Crystal	Symmetry	Method	Theoretical minimum direct band gap [eV]
B6H5Mg	Imma	HSE06	3.96
CaIO6Sc	P-31c	HSE06	4.86
Sr2Mg3S5	I4/mmm	r2SCAN	3.04
silicon tetrafluoride	Pbcn	HSE06	10.34